compound  symmetry  case  functional  result
Zn2Sn2As3Sb  P1  -  r2SCAN  a-axis lattice constant 5.981 Å; lattice constant b 5.986 Å; c-axis lattice parameter 7.324 Å; density 5.539 g/cm^3; nearest-neighbor distance averaged over all atoms 2.529 Å; average distance from Zn to its 4 nearest neighbors 2.513 Å
Mg8LaAg4  I4/mmm  neutral La vacancy, cell size N_atoms = 52  r²SCAN-L  density of states within about 0.4 eV of the Fermi energy 0.513 states/eV per atom
TiCrN  P4/nmm  neutral N vacancy, cell size N_atoms = 24  r2SCAN  mean outward displacement of first-shell atoms from the defect site 0.033 Å; maximum displacement of a host atom from its unrelaxed position 0.097 Å
BaIr4Si4  I4/m  -  PBEsol  B0 174 GPa